Computed values

Task: estimate the PET-OMAD-S+D3(BJ) (machine-learned potential) result for CsPbBrCl2 (Pmn21).
Answer: mean atomic volume 31.9 Å³/atom

Q: What does r2SCAN meta-GGA give for orthorhombic YScInN3 (Amm2, no. 38)?
A: The mean atomic volume is 15.1 Å³/atom.